GaTeCl (No. 156) by r²SCAN+rVV10 → volumetric mass density 4.21 g/cm^3, energy above the convex hull of competing phases 32 meV per atom, atomization energy per atom 3.13 eV per atom; vs experiment: GaTeCl (phase not stated): density = 4.17 g/cm³